r2SCAN gives Fe3Ga2Si3 in P-1 an n-type DOS effective mass of 12 m₀, a 300 K effective density of conduction-band states NC of 1e+21 per cm³, a splitting between the lowest CB and the next like-spin CB of 0.08 eV, a mh of 0.68 m₀, a hole DOS effective mass of 0.72 m₀ and a NV (300 K) of 1.5e+19 per cm³.
r2SCAN predicts that AgPdF4 in C2/c has an n-type DOS effective mass of 6.1 m₀, a 300 K effective density of conduction-band states NC of 3.8e+20 per cm³, a splitting between the lowest CB and the next like-spin CB of 0.05 eV, a mh of 8.5 m₀, a hole DOS effective mass of 7.8 m₀ and a NV (300 K) of 5.5e+20 per cm³.
r²SCAN+rVV10 gives Tl2Y2US6 in C2/m an n-type DOS effective mass of 5.2 m₀, a 300 K effective density of conduction-band states NC of 3e+20 per cm³, a splitting between the lowest CB and the next like-spin CB of 0.19 eV, a mh of 31 m₀, a hole DOS effective mass of 15 m₀ and a NV (300 K) of 1.5e+21 per cm³.
r2SCAN predicts that LaGdCu2O4 in P-3m1 has an n-type DOS effective mass of 2.4 m₀, a 300 K effective density of conduction-band states NC of 9.3e+19 per cm³, a splitting between the lowest CB and the next like-spin CB of 0.00 eV, a mh of 4.7 m₀, a hole DOS effective mass of 7.3 m₀ and a NV (300 K) of 4.9e+20 per cm³.
r²SCAN+rVV10 predicts that Rb2LaNpS4 in P2/m has an n-type DOS effective mass of 1.2 m₀, a 300 K effective density of conduction-band states NC of 3.3e+19 per cm³, a splitting between the lowest CB and the next like-spin CB of 0.02 eV, a mh of 3.3 m₀, a hole DOS effective mass of 3.3 m₀ and a NV (300 K) of 1.5e+20 per cm³.
r2SCAN predicts that KCe(CO3)(PO4) in P2_1 has an n-type DOS effective mass of 33 m₀, a 300 K effective density of conduction-band states NC of 4.8e+21 per cm³, an energy separation to the next conduction band of 0.00 eV, a mh of 11 m₀, a hole DOS effective mass of 13 m₀ and a NV (300 K) of 1.1e+21 per cm³.
r2SCAN predicts that Sr3AlO4F in I4/mcm has an n-type DOS effective mass of 0.42 m₀, a 300 K effective density of conduction-band states NC of 6.9e+18 per cm³, an energy separation to the next conduction band of 1.06 eV, a mh of 2.1 m₀, a hole DOS effective mass of 4.4 m₀ and a NV (300 K) of 2.3e+20 per cm³.
r2SCAN gives YCuZnAs2 in P3m1 an n-type DOS effective mass of 1.2 m₀, a 300 K effective density of conduction-band states NC of 3.2e+19 per cm³, an energy separation to the next conduction band of 1.37 eV, a mh of 0.21 m₀, a hole DOS effective mass of 0.42 m₀ and a NV (300 K) of 6.9e+18 per cm³.
r²SCAN+U gives YCrW2O8 in P2/c an n-type DOS effective mass of 1.4 m₀, a 300 K effective density of conduction-band states NC of 4.4e+19 per cm³, a splitting between the lowest CB and the next like-spin CB of 0.27 eV, a ΔE from CBM to opposite-spin CBM of 1.01 eV, a mh of 3.1 m₀ and a hole DOS effective mass of 3.5 m₀.
r²SCAN+rVV10 predicts that C8H7O9Tb in P-1 has an n-type DOS effective mass of 4.5 m₀, a 300 K effective density of conduction-band states NC of 2.4e+20 per cm³, an energy separation to the next conduction band of 0.06 eV, a mh of 3.2 m₀, a hole DOS effective mass of 5.8 m₀ and a NV (300 K) of 3.5e+20 per cm³.
r²SCAN+rVV10 gives Hg3Te2IBr in C2/m an n-type DOS effective mass of 0.73 m₀, a 300 K effective density of conduction-band states NC of 1.6e+19 per cm³, an energy separation to the next conduction band of 0.06 eV, a mh of 1.4 m₀, a hole DOS effective mass of 1.7 m₀ and a NV (300 K) of 5.8e+19 per cm³.
r2SCAN gives Mg2Hg2SF6 in Fd-3m an n-type DOS effective mass of 0.46 m₀, a 300 K effective density of conduction-band states NC of 7.9e+18 per cm³, an energy separation to the next conduction band of 2.34 eV, a mh of 3.6 m₀, a hole DOS effective mass of 18 m₀ and a NV (300 K) of 1.9e+21 per cm³.
r²SCAN+rVV10 gives C16H13IN2O in P-1 an n-type DOS effective mass of 12 m₀, a 300 K effective density of conduction-band states NC of 1e+21 per cm³, an energy separation to the next conduction band of 0.00 eV, a mh of 10 m₀, a hole DOS effective mass of 8.8 m₀ and a NV (300 K) of 6.6e+20 per cm³.
r2SCAN gives Tl3LaO6 in P2_1/m an n-type DOS effective mass of 0.19 m₀, a 300 K effective density of conduction-band states NC of 2.1e+18 per cm³, an energy separation to the next conduction band of 2.36 eV, a mh of 1.8 m₀, a hole DOS effective mass of 5.3 m₀ and a NV (300 K) of 3.1e+20 per cm³.
r2SCAN predicts that Lu5Tc2O12 in C2/m has an n-type DOS effective mass of 1.8 m₀, a 300 K effective density of conduction-band states NC of 5.8e+19 per cm³, a splitting between the lowest CB and the next like-spin CB of 1.49 eV, a ΔE from CBM to opposite-spin CBM of 0.45 eV, a mh of 7.0 m₀ and a hole DOS effective mass of 8.0 m₀.
r2SCAN gives NaHg2AcF8 in P2/m an n-type DOS effective mass of 0.55 m₀, a 300 K effective density of conduction-band states NC of 1e+19 per cm³, an energy separation to the next conduction band of 1.63 eV, a mh of 12 m₀, a hole DOS effective mass of 13 m₀ and a NV (300 K) of 1.1e+21 per cm³.